amorphous In-Ga-Zn oxide (In:Ga:Zn = 1:3:6), Zn atom (bonded to 4 O; to 5 O without the defect; 2.43 Å from the defect) at interstitial H (charge -1; as a hydroxyl; nearest metals Zn at 2.4 Å, Zn at 2.5 Å, Zn at 2.6 Å, Ga at 2.6 Å and Zn at 3.0 Å) by LAK on r2SCAN geometries (remark: such values missed their lab check; a learned potential made the glass; metals trap two of the electrons, and in HSE06 such forms are almost never as stable as charge +1; includes a lasting rearrangement of the glass) → quadrupole coupling C_Q of ⁶⁷Zn -22.5 MHz